First-principles data

optB88-vdW//rev-vdW-DF2 run on bond cleavage in CH3OH* to yield CH2OH* and H* on Ru(10-15) with an acetylacetonate adlayer of 1.8 ligands nm⁻², 1.69 nm² cell, acac: acetylacetonate (remark: the same calculation in rev-vdW-DF2 missed its lab check on clean surfaces' barriers; the clean surface's cell may differ in width) finished: ETS(covered) − ETS(clean), both relative to the gas phase = 0.05 eV